First-principles data

Crystal	Space group	Method	K0 [GPa]
CuIrWNb	No. 25	GGA-PBEsol	269